Q: What does r²SCAN give for Cu2MgO2 in P41212?
A: The density is 5.04 g/cm³, the energy above competing phases is 80 meV/atom and the cohesive energy is 4.45 eV/atom.

Q: What does r²SCAN give for Li3CuW2O8 in R-3m?
A: The density is 6.28 g/cm³, the energy above competing phases is 66 meV/atom and the cohesive energy is 5.52 eV/atom.

Q: What does r²SCAN give for ScOs2C2 in P-3m1 (no spin)?
A: The density is 12.22 g/cm³, the cohesive energy is 7.14 eV/atom and the states at Fermi level is 0.567 per eV per atom.

Task: estimate the r²SCAN result for LaAuSn in P-62m (spin polarization neglected).
Answer: density 9.70 g/cm³, cohesive energy 4.37 eV/atom and states at Fermi level 0.51 per eV per atom